According to r2SCAN+rVV10, MoAs$_{23}$Te$_{12}$Se$_{24}$ [P1] has a bulk modulus of 27 GPa.

At the r2SCAN+rVV10 level, ScTe$_{2}$ [Immm] shows a bulk modulus of 55 GPa.